First-principles data

AlGa5InSb7 (Cm) by PBEsol → length of lattice vector a 7.568 Å, b 4.370 Å, lattice parameter c 25.09 Å
Co4MnY (F-43m) by r2SCAN → length of lattice vector a 6.940 Å
VNb4C2N3 (P3m1) by r2SCAN → length of lattice vector a 2.958 Å, lattice parameter c 14.09 Å
Ba2ZnO3 (C2/c), H substituting for O (site 1 of 4), 1 in 12 by r2SCAN → length of lattice vector a 5.742 Å, b 11.51 Å, lattice parameter c 12.63 Å, mean distance between the dopant and its 2 nearest neighbours 1.812 Å, lattice volume change on a per-atom basis -0.208 %
Zn3Se2Te (F222) by PBEsol → length of lattice vector a 5.793 Å, b 5.794 Å, lattice parameter c 17.29 Å, density 5.513 g/cm3, average nearest-neighbor distance 2.484 Å, mean interatomic distance between tellurium and its 4 nearest neighbouring atoms 2.592 Å
FeAg2SiS4 (Pc) by PBEsol → length of lattice vector a 6.344 Å, b 6.500 Å, lattice parameter c 9.967 Å
Pd4Ti3 (I4/mmm) by r2SCAN → length of lattice vector a 3.242 Å, lattice parameter c 20.67 Å, density 8.704 g/cm3, average nearest-neighbor distance 2.632 Å, min. internuclear distance 2.603 Å
Al5Ga2GeSb8 (C2), well-separated dopants by r2SCAN → length of lattice vector a 8.783 Å, b 24.68 Å, lattice parameter c 8.734 Å, shortest Ge···Ge pair distance d_min 7.508 Å
TaHf4Se5Te5 (P3m1) by r²SCAN+D3(BJ) → length of lattice vector a 3.807 Å, lattice parameter c 32.61 Å
Ta4AlS8 (F-43m), Br substituting for S (3-fold site), 12.5% Br by r2SCAN → length of lattice vector a 10.03 Å, mean distance between the dopant and its 3 nearest neighbours 2.567 Å, lattice volume change on a per-atom basis 1.472 %
Sn6Ge5Si5 (P3m1), Ga substituting for Ge (site 3 of 5), 1 in 15 by r2SCAN → length of lattice vector a 4.183 Å, lattice parameter c 27.68 Å, mean distance between the dopant and its 4 nearest neighbours 2.589 Å, lattice volume change on a per-atom basis -0.132 %
Ti2Sn (P63/mmc), Sb substituting for Sn, 1 in 12 by r2SCAN → length of lattice vector a 4.732 Å, lattice parameter c 5.613 Å, mean distance between the dopant and its 11 nearest neighbours 2.922 Å, lattice volume change on a per-atom basis -0.042 %
CsB3H8 (cesium octahydridotriborate) (Cmcm) by HSE06 → length of lattice vector a 7.513 Å, b 8.716 Å, lattice parameter c 8.957 Å
Ra2MnF6 (P-3m1) by r2SCAN → length of lattice vector a 6.009 Å, lattice parameter c 4.601 Å
YLaO2Te (I4mm) by r2SCAN → length of lattice vector a 4.024 Å, lattice parameter c 12.85 Å, density 6.185 g/cm3, average nearest-neighbor distance 2.531 Å, min. internuclear distance 2.259 Å
PdRb3F5 (P4/mbm), substitutional Cl on the F site (next to 4 Rb), substitution level 1/20 by r2SCAN → length of lattice vector a 7.658 Å, lattice parameter c 6.315 Å, mean distance between the dopant and its 4 nearest neighbours 3.058 Å, lattice volume change on a per-atom basis 5.098 %